Task: estimate the DFT-r2SCAN result for Sr2Sn3O8 (C2/m).
Answer: formation energy per atom -2.32 eV atom⁻¹

Q: What does r²SCAN+rVV10 give for a (010)-oriented surface of Er2GaS (Cmcm)?
A: The electron work function is 2.91 eV.

Q: What does r²SCAN+rVV10 give for PrZnSbO (P4/nmm)?
A: The lattice thermal conductivity along the a axis at 300 K from the Boltzmann transport equation with r2SCAN is 4.73 W m-1 K-1, the κph(300 K) parallel to b from the Peierls–Boltzmann equation at the r²SCAN level is 4.73 W m-1 K-1, the lattice thermal conductivity κL in the c direction at 300 K from the phonon BTE with the r2SCAN functional is 2.14 W m-1 K-1, the phonon mean free path at 50% cumulative lattice thermal conductivity at 300 K (BTE, r2SCAN) is 13.9 nm, the isotope-pure κph at T = 300 K, averaged over directions (BTE, r2SCAN) is 3.88 W m-1 K-1 and the Γ_4ph/Γ_total of heat-carrying phonons at 300 K (r2SCAN, BTE) is 12.4 %.

Q: What does DFT-r2SCAN give for ilmenite-type MgSnO3 (R-3)?
A: The ion-clamped dielectric constant is 3.57, the lowest optical phonon frequency at Γ is 160 cm-1, the highest Γ-point phonon frequency including LO–TO splitting is 693 cm-1, the lowest polar phonon frequency is 297 cm-1 and the Δn(0) is 0.11.

Task: estimate the DFT-r2SCAN result for SrNbO3 (Pnma).
Answer: reflectance contrast between polarisations at 633 nm 5 points and color coordinate difference a* − b* -21.4

Q: What does r²SCAN, for the best-conducting or the mean polarisation give for Zr4FeCo (I422) (remark: above a zero of ε1 at 0.76 eV that is too damped to count)?
A: The first plasmon energy Ep (best-conducting or mean polarisation) is 17.11 eV.

Q: What does strained cells' levels (r²SCAN, without spin-orbit coupling) give for 2H-BaNiO3?
A: The deformation potential constant E1 for electrons is 1.5 eV.

Q: What does G0W0 with spin-orbit coupling give for Sr2Ta2O7 (C2/m)?
A: The calculated Eg is 6.80 eV.
In the lab, Sr2Ta2O7 (Cmcm) shows a band gap of 4.5 eV.

Task: estimate the DFT-r2SCAN result for Ca3Ni4Si4 (I-43m).
Answer: V/N 16.6 Å³ per atom

Task: estimate the PBEsol, with the gap widened to HSE06's result for ordered Sr0.2Ca0.8O (I4/m) (carriers: electrons).
Answer: high-frequency dielectric constant with the band gap corrected to the HSE06 value 3.4 and total (electronic + ionic) dielectric constant with the gap shifted to that of HSE06 19.7

Task: estimate the DD-r²SCANH with spin-orbit coupling result for CuGaCl4 (P-42c).
Answer: calculated Eg 5.30 eV

Task: estimate the DFT-r2SCAN result for CaBe2P2 (P-3m1).
Answer: calculated Eg 1.02 eV